r2SCAN+rVV10 gives Br7MoTc (C2/m, monoclinic) a volume of 26.3 Å^3/atom.